Crystal & Case & Method & Remark & Result \\
\hline
P6_3mc ZnO with a substitutional Sb_Zn concentration of 8.8×10²⁰ cm⁻³ (2.08% of Zn sites) & without spin-orbit coupling, r2SCAN cell size and shape kept as before doping, periodically spaced neutral dopants, local point group 3m & DFT-r2SCAN & not checked against measurements; another form is close in energy, and other methods may prefer it & Fermi level above the conduction band edge 0.784 eV \\
GaAs (F-43m) with a substitutional selenium concentration of 1.4×10²¹ cm⁻³ (6.25% of the arsenic sublattice) & regularly spaced neutral dopants, constrained to the pristine r2SCAN cell, no SO coupling & LAK on r2SCAN geometries & not checked against measurements & Fermi level above the conduction band edge (undoped host with as many electrons in rigid bands) 0.701 eV; density of states at the Fermi level (undoped host with as many electrons in rigid bands) 8.1e+21 per eV per cm³ \\
3C polytype of SiC (F-43m) with phosphorus substituting for 3.7% of the silicon at a dopant density of 1.8×10²¹ cm⁻³ & regularly spaced neutral dopants, constrained to the pristine r2SCAN cell, no SO coupling & LAK on r2SCAN geometries & not checked against measurements & Fermi level above the conduction band edge (undoped host with as many electrons in rigid bands) 0.694 eV; density of states at the Fermi level (undoped host with as many electrons in rigid bands) 4.4e+21 per eV per cm³ \\
SiC (polytype 4H, P63mc) with 3.8×10²⁰ cm⁻³ of N impurities at 0.781% occupancy of the C sublattice & ordered array of neutral impurities on hexagonal (h) sites, 4 nearest-neighbor Si, pure host's r2SCAN lattice, local symmetry 3m, spin-orbit coupling neglected & TASK on r2SCAN geometries & not checked against measurements; another form is close in energy, and other methods may prefer it & Fermi level above the conduction band edge 0.230 eV \\
SnO2:W (P42/mnm, 3.12% of Sn sites, [W] = 8.6×10²⁰ cm⁻³) & regularly spaced neutral dopants, constrained to the pristine r2SCAN cell, no SO coupling & LAK on r2SCAN geometries & not checked against measurements & Fermi level above the conduction band edge (undoped host with as many electrons in rigid bands) 1.074 eV; density of states at the Fermi level (undoped host with as many electrons in rigid bands) 1.5e+21 per eV per cm³ \\
R3m InGaZnO4 with 11.1% of the Ga atoms replaced by Hf (1.4×10²¹ cm⁻³) & crystalline, Ga and Zn in distinct layers, ordered neutral dopants, lattice constants fixed at pristine r2SCAN values, SOC neglected & TASK on r2SCAN geometries & not checked against measurements & Fermi level above the conduction band edge (undoped host with as many electrons in jellium) 1.262 eV \\
Ge (Fd-3m) with Sb on 1.56% of the Ge sites (6.8×10²⁰ cm⁻³) & periodic array of neutral dopants, at the undoped r2SCAN lattice, no spin-orbit coupling, conduction band edge taken at L & DFT-r2SCAN & not checked against measurements; the sampled k-points may miss some valleys & Fermi level above the conduction band edge 0.407 eV \\
In2O3:Sb (Ia-3, [Sb] = 9.5×10²⁰ cm⁻³, 3.12% of In sites) & neutral dopants periodically arranged on sites of symmetry -3 with 6-fold oxygen coordination, undoped lattice constants from r2SCAN, SOC omitted & DFT-r2SCAN & not checked against measurements; another form is close in energy, and other methods may prefer it & Fermi level above the conduction band edge (undoped host with as many electrons in jellium) 1.702 eV \\
R3m InGaZnO4 with 11.1% of the Ga atoms replaced by Ce (1.4×10²¹ cm⁻³) & crystalline, Ga and Zn in distinct layers, ordered neutral dopants, lattice constants fixed at pristine r2SCAN values, SOC neglected & TASK on r2SCAN geometries & not checked against measurements; the band is ill-defined, so it's taken as rigid; dopant states pin the Fermi level, so the carrier count is an estimate & Fermi level above the conduction band edge 0.487 eV \\
SiGe (F-43m) with Sb on 6.25% of the Si sites (1.5×10²¹ cm⁻³) & ordered alloy, periodic array of neutral dopants, at the undoped r2SCAN lattice, no spin-orbit coupling & LAK on r2SCAN geometries & not checked against measurements; the sampled k-points may miss some valleys & Fermi level above the conduction band edge 0.342 eV \\
ZnO (P63mc) with H on 6.25% of the O sites (2.6×10²¹ cm⁻³) & periodic array of neutral dopants, at the undoped r2SCAN lattice, site symmetry 3m, no spin-orbit coupling & LAK on r2SCAN geometries & not checked against measurements; another form is close in energy, and other methods may prefer it & Fermi level above the conduction band edge (undoped host with as many electrons in rigid bands) 1.737 eV; density of states at the Fermi level (undoped host with as many electrons in rigid bands) 3.3e+21 per eV per cm³ \\
4H-SiC (space group P6₃mc) in which N replaces 6.25% of the C atoms (3.0×10²¹ cm⁻³) & ordered neutral k-site dopants, 4 Si neighbors, undoped-host lattice (r2SCAN), site sym. 3m, w/o SOC & TASK on r2SCAN geometries & not checked against measurements; another form is close in energy, and other methods may prefer it & Fermi level above the conduction band edge (undoped host with as many electrons in jellium) 0.613 eV \\